Task: estimate the hybrid DFT (HSE06) result for Ba2Ag(PO4)2 [C2/m].
Answer: largest atom-resolved magnetic moment 0.52 Bohr magnetons, magnetic polarization J 0.00 T and lowest energy among non-FM spin configurations, referenced to FM -21 meV per magnetic atom

Task: estimate the DFT (r2SCAN) result for orthorhombic VCoB [Pnma].
Answer: largest atom-resolved magnetic moment 0.30 Bohr magnetons, magnetic polarization J 0.19 T, Fermi-level spin polarization magnitude 1 % and lowest energy among non-FM spin configurations, referenced to FM 2 meV per magnetic atom

Task: estimate the DFT (r2SCAN) result for spinel NiFe2O4 [Fd-3m].
Answer: largest atom-resolved magnetic moment 3.84 Bohr magnetons and magnetic polarization J 0.00 T
When NiFe2O4 (Fd-3m) is measured, the ordered moment is 4.86 μB (inverse spinel, for Fe, tetrahedral A site, neutron diffraction) and the saturation magnetisation is 0.339 T (trevorite).

Task: estimate the r2SCAN+U+rVV10 result for tetragonal Li2CoI4 [I-42m].
Answer: largest atom-resolved magnetic moment 2.61 Bohr magnetons, magnetic polarization J 0.00 T and lowest energy among non-FM spin configurations, referenced to FM -1 meV per magnetic atom

Q: What does DFT (r2SCAN) give for monoclinic U3Ir2Si4 [C2/m]?
A: The largest atom-resolved magnetic moment is 2.41 Bohr magnetons, the magnetic polarization J is 0.00 T, the Fermi-level spin polarization magnitude is 0.0 % and the lowest energy among non-FM spin configurations, referenced to FM is -26 meV per magnetic atom.

Q: What does DFT (PBE) give for hexagonal CaMn3Fe3P4 [P-6m2]?
A: The largest atom-resolved magnetic moment is 1.86 Bohr magnetons, the magnetic polarization J is 0.67 T, the Fermi-level spin polarization magnitude is 20 % and the lowest energy among non-FM spin configurations, referenced to FM is 6 meV per magnetic atom.

Task: estimate the DFT (PBE) result for triclinic NiMn2O5 [P-1].
Answer: largest atom-resolved magnetic moment 2.31 Bohr magnetons, magnetic polarization J 0.15 T, Fermi-level spin polarization magnitude 25 % and lowest energy among non-FM spin configurations, referenced to FM -110.5 meV per magnetic atom

Task: estimate the r2SCAN+rVV10 result for orthorhombic FeCl4 [Cmmm].
Answer: largest atom-resolved magnetic moment 3.23 Bohr magnetons, magnetic polarization J 0.00 T and lowest energy among non-FM spin configurations, referenced to FM -3 meV per magnetic atom